Computed values

[r2SCAN] Mg5RhPd6 (Immm, #71): permittivity at 633 nm (ε1) = -11, permittivity at 633 nm (ε2) = 20
[r2SCAN+rVV10] In4Se3S2 (C2/m, #12): plasma frequency = 3.70 eV, rms Fermi velocity = 7.70 ×10⁵ m/s, resistivity times mean free path = 28.5 ×10⁻¹⁶ Ω m², lowest plasma frequency = 2.41 eV, highest plasma frequency = 4.74 eV, resistivity times mean free path along best axis = 18.1 ×10⁻¹⁶ Ω m²
[r2SCAN] phospham (P2/c, #13): bulk modulus = 61 GPa
[r2SCAN+rVV10] Rb3MgCd2Cl9 (P-3m1): hole mass (in the ab plane) = 2.5 m_e, hole mass (along c) = 3.5 m_e
[r2SCAN] ScRh2IrB (P4/mmm, #123): volume = 13.8 Å³ per atom
[r2SCAN shifted to the HSE06 gap] TlRa2Cu2CmO7 (Pmm2): theoretical onset above band gap = 0.14 eV, onset of direct absorption at 10 per μm = 2.87 eV, direct absorption at 589 nm = 0.00 per μm, efficiency of an ideal solar cell 0.5 μm thick by direct absorption = 15.2 %
[r2SCAN] Ti5Ru3 (P4/mmm, #123): interband ε2 (0.5 eV) = 63, interband ε2 (0.75 eV) = 33, interband ε2 (1 eV) = 23, interband ε2 (1.25 eV) = 26, interband ε2 (1.5 eV) = 29, interband ε2 (2 eV) = 35
[r2SCAN] Sc6AuZn3 (P2_1/m, #11): mean Bader basin volume (Sc) = 13.2 Å³, mean Bader basin volume (Au) = 35.8 Å³, mean Bader basin volume (Zn) = 28.6 Å³
[r2SCAN+U] TlNiTc2O8 (C2/m): plasma frequency = 0.78 eV, rms Fermi velocity = 1.16 ×10⁵ m/s, resistivity times mean free path = 101 ×10⁻¹⁶ Ω m², lowest plasma frequency = 0.57 eV, highest plasma frequency = 1.06 eV, resistivity times mean free path along best axis = 58.6 ×10⁻¹⁶ Ω m²
[r2SCAN] NbRu2Zn (P4/mmm): electrons per atom (filled shells, Nb 4d) = 4.1, band centre from the Fermi level (filled shells, Nb 4d) = -3.15 eV, electrons per atom (filled shells, Ru 4d) = 7.5, band centre from the Fermi level (filled shells, Ru 4d) = -2.36 eV, electrons per atom (filled shells, Zn 3d) = 9.9, band centre from the Fermi level (filled shells, Zn 3d) = -6.84 eV
[r2SCAN] CaZnGe (Pnma, #62): states at the Fermi level = 0.11 per eV per atom
[r2SCAN + SOC] Ta2OCl8 (C2/m, #12): valence spin splitting = 0.00 meV, valence spin splitting coefficient α = 0.00 eV Å, conduction spin splitting = 0.00 meV, conduction spin splitting coefficient α = 0.00 eV Å
[r2SCAN] CaMnOS (Cmc21): hole mass (along c) = 1.5 m_e, hole mass (along a) = 6.6 m_e, hole mass (along b) = 11 m_e
[r2SCAN] Ca4MgAg (F-43m): theoretical band gap = 0.00 eV
[r2SCAN + SOC] C13H11N3OS (P-1, #2): valence spin splitting = 0.00 meV, valence spin splitting coefficient α = 0.00 eV Å, conduction spin splitting = 0.00 meV, conduction spin splitting coefficient α = 0.00 eV Å
[r2SCAN] YNb2Ga4 (I4/mmm): formation energy = -0.55 eV per atom